DFT results

Q: What does HSE12 give for a (100) slab of orthorhombic Ti$_2$MoAl$_3$ in Cmmm (thickness t = 6.1 Å)?
A: The workfunction is 4.31 eV.

Task: estimate the BEEF-vdW result for Al2InB3P3Sb3 in P31m.
Answer: calculated electronic band gap 0.70 eV

Task: estimate the WC result for Ti substituting for Al in CuAlTe2 in I-42d (1 in 8).
Answer: calculated ε(lowest unoccupied) − ε(highest occupied) 0.000 eV

Task: estimate the r2SCAN+SOC result for a (110) slab of cubic Cs$_2$BiF$_6$ in Fm-3m (thickness t = 9.9 Å).
Answer: DOS within ~0.2 eV of E$_F$ 0.454 states/eV per atom

Q: What does DFT-r2SCAN give for a neutral Mo vacancy in V2MoSi in Ama2 (32-atom cell, from the pure elements)?
A: The formation enthalpy is 3.11 eV.

Task: estimate the vdW-DF2 result for Pt9InSn2 in P4/mmm.
Answer: DOS within ~0.4 eV of E$_F$ 0.460 states/eV per atom

Q: What does optB86b-vdW give for the (311) surface of L12 PdCu3 in Pm-3m (6.6 Å film)?
A: The workfunction is 4.89 eV.

Q: What does r2SCAN+D3(BJ) give for germanium incorporated on the gallium sublattice (Ge$_{\mathrm{Ga}}$) in orthorhombic gallium orthovanadate (GaVO$_4$) in Cmcm (site fraction 1/6)?
A: The total magnetization of the cell is 1 μ_B and the largest atomic spin magnetic moment is 0.264 μ_B.

Task: estimate the DFT-r2SCAN result for tetragonal MnCuIn$_2$ in P4/mmm.
Answer: bulk modulus 70 GPa

Q: What does DFT-HSE06 give for monoclinic Cs$_2$BaCd$_2$Te$_4$ in C2/m?
A: The calculated electronic band gap is 2.24 eV.

Q: What does AM05 give for Ge substituting for Si (6-fold site) in Fe3Al2Si3 in P-1 (1 in 12) (remark: doubtful: it includes the strain energy of another functional's geometry)?
A: The substitutional energy is 0.72 eV.

Task: estimate the PET-OMat-S (machine-learned potential) result for Ti4C3As in P63/mmc.
Answer: heat of formation -0.92 eV atom⁻¹

Task: estimate the DFT (LDA) result for neutral antisite yttrium on the silver sublattice (Y$_{\mathrm{Ag}}$) (6-fold site) in cubic YAg$_5$ in F-43m (periodic cell with 24 atoms).
Answer: DOS within ~0.4 eV of E$_F$ 0.447 states/eV per atom

Q: What does DFT-PBEsol give for TaNb3S8 in Immm (remark: doubtful: the cell and its end members may not have kept one structure)?
A: The formation energy referenced to the P42/mnm phases of NbS$_2$ and TaS$_2$ is -2.437 meV/atom.

Q: What does DFT (LDA) give for ruthenium incorporated on the vanadium sublattice (Ru$_{\mathrm{V}}$) in hexagonal vanadium diboride (site fraction 1/8)?
A: The DOS within ~0.4 eV of E$_F$ is 0.464 states/eV per atom.

Q: What does MACE-MPA-0 (machine-learned potential) give for a neutral silicon vacancy defect (Vac$_{\mathrm{Si}}$) in tetragonal ytterbium dirhodium disilicide (YbRh$_2$Si$_2$) in I4/mmm (25-atom supercell, referenced to the pure elements)?
A: The formation enthalpy is 2.88 eV.

Task: estimate the DFT-PBEsol result for cubic Ta$_3$TiRu$_4$ in Im-3m.
Answer: DOS within ~0.4 eV of E$_F$ 1.245 states/eV per atom

Task: estimate the r2SCAN+D3(BJ) result for 1T-SiTe2 in P-3m1 (remark: doubtful).
Answer: DOS within ~0.4 eV of E$_F$ 0.347 states/eV per atom

Q: What does r2SCAN+D3(BJ)+SOC give for trigonal Cs$_2$KI$_3$ in P-3m1?
A: The heat of formation is -1.93 eV atom⁻¹.

Q: What does DFT-r2SCAN give for a (11-20) slab of trigonal Sr$_2$CaAg$_3$ in P-3m1 (thickness t = 8.0 Å)?
A: The DOS within ~0.2 eV of E$_F$ is 0.715 states/eV per atom.

Task: estimate the DFT-PBEsol result for a (010) film of Ti2GaGe3 (about 11 Å thick (on the ordered crystal's own axes), with Zr for the outermost Ti).
Answer: average nearest-neighbor distance 2.623 Å, geometric thickness (center to center of the outermost atoms) 9.596 Å and minimum distance d$_{min}$ from a substitution site to any atom in the rest of the slab 2.669 Å

Task: estimate the DFT-r2SCAN result for orthorhombic RuCoCu$_4$Au$_3$ in Imm2.
Answer: DOS within ~0.4 eV of E$_F$ 0.506 states/eV per atom, near-E$_F$ spin polarization -41.23 % and largest atomic spin magnetic moment 2.181 μ_B

Q: What does DFT-r2SCAN give for germanium incorporated on the arsenic sublattice (Ge$_{\mathrm{As}}$) (site 1 of 2) in rhombohedral Y$_8$SiAs$_4$S$_3$ in R-3m (site fraction 1/8)?
A: The unit-cell edge length a is 8.115 Å, the cell parameter along the c axis is 19.82 Å, the average distance from the impurity site to the 6 nearest atoms is 2.869 Å and the change in cell volume per atom is 0.222 %.

Q: What does PBEsol+SOC give for a (11-20) slab of rhombohedral CoNi$_3$ in R-3m (thickness t = 3.7 Å)?
A: The surface formation energy is 2.72 J m⁻².